Relaxed structures from a DFT study of the etch step (*N)SiF3 + HF(g) + HF(g) → *NH + HF(g) + SiF4(g) (HF breaking the last Si-N back bond, with a second HF as the proton's relay; once the site has reacted with 2 HF; the site also has a dative bond) on β-Si3N4(0001) with 6.0 NH2 and 6.0 NH per nm²

They can include metastable forms and reference structures, such as a clean host or a free molecule. Learned potentials proposed many of the starting structures, and made any amorphous part.

A slab (F5H47N68Si45), relaxed in r2SCAN+rVV10 with the first 60 atoms held:
165
Lattice="13.1581 0 0 -6.5791 11.3953 0 0 0 25" pbc="T T F"
H 10.91 0.98 6
H 6.86 1.36 6
H 1.97 1.46 6
H 4.33 4.77 6
H 0.28 5.16 6
H 8.55 5.26 6
H -2.25 8.57 6
H 6.86 8.96 6
H 1.97 9.06 6
H 4.55 1.87 6.36
H -0.66 2.73 6.36
H 9.27 3 6.36
H -2.03 5.66 6.36
H 5.92 6.52 6.36
H 2.69 6.8 6.36
H 4.55 9.46 6.36
H -0.66 10.32 6.36
H -3.89 10.6 6.36
N 8.77 0 7.2
Si 10.49 0.21 7.2
Si 7.73 1.38 7.2
Si 1.52 2.21 7.2
N -0.2 2.39 7.2
N 4.61 2.43 7.2
N 8.75 2.78 7.2
N 2.19 3.8 7.2
Si 3.91 4.01 7.2
Si 1.15 5.18 7.2
Si 8.1 6.01 7.2
N -1.97 6.22 7.2
N 6.38 6.19 7.2
N 2.17 6.58 7.2
N 8.768 7.6 7.2
Si -2.67 7.81 7.2
Si 7.73 8.98 7.2
Si 1.52 9.8 7.2
N -0.2 9.99 7.2
N 4.61 10.02 7.2
N -4.41 10.38 7.2
N 4.39 0 8.65
N 10.98 1.02 8.65
N 1.97 1.37 8.65
N 6.78 1.41 8.65
Si 5.06 1.59 8.65
Si -1.15 2.42 8.65
Si 9.25 3.59 8.65
N -2.19 3.8 8.65
N 4.41 4.82 8.65
N 0.2 5.2 8.65
N 8.55 5.17 8.65
Si -1.52 5.39 8.65
Si 5.43 6.22 8.65
Si 2.67 7.38 8.65
N 4.39 7.6 8.65
N -2.17 8.62 8.65
N 1.97 8.97 8.65
N 6.78 9 8.65
Si 5.06 9.19 8.65
Si -1.15 10.02 8.65
Si -3.91 11.18 8.65
N 8.767 0.008 10.115
Si 10.486 0.205 10.101
Si 7.735 1.401 10.107
Si 1.508 2.213 10.095
N -0.219 2.402 10.095
N 4.637 2.414 10.101
N 8.759 2.802 10.1
Si 3.927 3.994 10.12
Si 1.162 5.182 10.098
Si 8.091 6.008 10.101
N -1.949 6.215 10.102
N 6.362 6.181 10.097
N 2.176 6.591 10.098
N -4.384 7.595 10.119
Si -2.664 7.799 10.107
Si 7.739 8.981 10.106
Si 1.51 9.819 10.079
N -0.211 9.983 10.097
N 4.614 10.012 10.104
N -4.393 10.376 10.097
N 2.202 3.803 10.161
N 10.953 1.025 11.547
N 2.021 1.351 11.462
Si -1.176 2.414 11.544
Si 2.678 7.411 11.543
N 1.995 8.994 11.526
N 6.802 1.415 11.565
Si 5.083 1.566 11.56
Si 9.245 3.613 11.562
N 4.4 4.796 11.591
N 0.229 5.206 11.56
N 8.556 5.194 11.552
Si -1.501 5.398 11.571
Si 5.422 6.2 11.557
N 4.391 7.589 11.644
N -2.166 8.597 11.557
N 6.806 9.008 11.568
Si 5.086 9.184 11.561
Si -1.15 9.985 11.561
Si -3.893 11.182 11.557
N -2.191 3.812 11.667
N -2.171 11.37 11.664
H 2.237 1.979 12.232
N -0.198 2.428 12.94
N 4.542 2.418 12.933
N 8.72 2.755 12.943
N 6.46 6.243 12.906
N -0.124 9.948 12.934
Si 1.563 9.862 12.937
N 4.583 10.064 12.941
Si 10.494 0.236 13.027
Si 7.712 1.38 13.05
H 0.438 1.648 13.048
Si 1.174 5.167 12.993
Si 8.148 6.031 13.014
N -1.962 6.275 12.964
N 2.151 6.585 12.965
Si 7.754 8.979 13.031
N -4.443 10.389 12.972
N 8.786 0.022 13.146
Si 3.978 4.014 13.095
Si -2.646 7.848 13.051
N -4.357 7.615 13.154
N 2.284 3.941 13.449
H 2.964 6.434 13.566
H 4.194 1.811 13.668
H 9.417 2.798 13.681
H -2.366 5.664 13.672
H 5.979 6.624 13.71
H -3.724 10.392 13.694
H -0.536 10.439 13.721
H -0.763 2.52 13.771
H 5.064 9.695 13.764
H 1.852 7.972 14.309
N 8.674 5.216 14.439
N -2.283 8.775 14.444
N 2.002 8.979 14.448
N 10.9 1.047 14.496
N 6.828 1.329 14.502
H -0.626 4.605 14.496
N 4.603 4.885 14.452
N 0.322 4.956 14.542
N 6.778 9.03 14.48
H 5.602 4.859 14.594
H 6.063 1.947 14.713
H 8.32 4.296 14.655
H 2.967 9.128 14.727
H -1.344 8.913 14.795
H 11.831 1.06 14.884
H 6.861 9.907 14.98
Si 1.705 3.545 15.052
H 0.298 5.784 15.149
H 6.944 8.28 15.138
H 6.929 0.584 15.175
H 10.22 0.926 15.234
H -2.897 8.592 15.226
H 1.294 9.316 15.218
F 2.814 2.358 15.315
H 4.125 4.718 15.329
H 8.781 5.782 15.269
F 0.482 2.625 15.569
F 0.168 9.603 16.008
F 2.219 4.514 16.226
F 0.123 7.269 16.218
H 0.092 8.28 16.218
